With DFT-HSE06, we obtain for Au4InBiSb2 (#139) a density of states within about 0.4 eV of the Fermi level of 0.400 states/eV per atom.
Calculations on a neutral palladium vacancy (site 4 of 4) in Ti2NbPd9 (#123) (48-site supercell) with DFT-PBEsol yield a density of states within about 0.4 eV of the Fermi level of 1.059 states/eV per atom.
With DFT-PBEsol, we obtain for an iron substitutional on niobium (4-fold site) in Nb3Si2 (#127) (8.33% Fe substitution) a density of states within about 0.4 eV of the Fermi level of 0.564 states/eV per atom, a spin polarisation near the Fermi level of -12.52 %, a net spin moment of the cell of 2.202 μB and a largest spin moment on one atom of 2.077 μB.
Calculations on La8P4SeS2 (#12) with DFT-PBEsol yield a density of states within about 0.4 eV of the Fermi level of 0.587 states/eV per atom, a shear modulus (Hill average) of 39.36 GPa, a Young's modulus (Hill average) of 99.80 GPa, an energy of mixing from La8P4S3 and La8P4Se3 in the C2/m structure of -0.225 meV/atom, a Poisson's ratio (Hill average) of 0.268 and a longitudinal speed of sound in a polycrystal of 4.735 km/s.
With HISS, we obtain for a gold substitutional on gallium in D019 Fe3Ga (on 1 of 6 sublattice sites) a density of states within about 0.4 eV of the Fermi level of 0.335 states/eV per atom, a spin polarisation near the Fermi level of -28.16 %, a net spin moment of the cell of 53.49 μB and a largest spin moment on one atom of 3.231 μB.
Calculations on a bismuth substitutional on magnesium in MgV2O4 (#141) (on 1 of 4 sublattice sites) with DFT-PBEsol (remark: not the ground state) yield a density of states within about 0.4 eV of the Fermi level of 0.572 states/eV per atom, a spin polarisation near the Fermi level of 74.42 %, a net spin moment of the cell of 16.61 μB and a largest spin moment on one atom of 1.704 μB.
With DFT-r2SCAN, we obtain for a neutral titanium vacancy (site 4 of 4) in Ti7CN6 (#12) (42-site supercell) a density of states within about 0.4 eV of the Fermi level of 0.330 states/eV per atom.
With r2SCAN+SOC, we obtain for a bromine substitutional on iodine in AgCu2I4 (#82) (on 1 of 20 sublattice sites) a density of states within about 0.4 eV of the Fermi level of 0.690 states/eV per atom.
With DFT (LDA), we obtain for an iron substitutional on nickel (next to 6 Al, 2 Cu and 6 Ni) in Ni6CuAl5 (#71) (8.33% Fe substitution) a density of states within about 0.4 eV of the Fermi level of 0.555 states/eV per atom, a spin polarisation near the Fermi level of -5.72 %, a net spin moment of the cell of 1.557 μB and a largest spin moment on one atom of 1.266 μB.
With r2SCAN+D3(BJ), we obtain for a neutral zirconium vacancy in Zr4GaSi (#97) (24-site supercell) a density of states within about 0.4 eV of the Fermi level of 0.856 states/eV per atom.
With DFT-r2SCAN, we obtain for neutral interstitial carbon in Sr2Au4ZnGe3 (#115) (30-site supercell) a density of states within about 0.4 eV of the Fermi level of 0.368 states/eV per atom.
With DFT-PBEsol, we obtain for a tin substitutional on aluminum (next to 6 Al and 6 Cu) in Cu3Al4 (#166) (2.78% Sn substitution) a density of states within about 0.4 eV of the Fermi level of 0.329 states/eV per atom.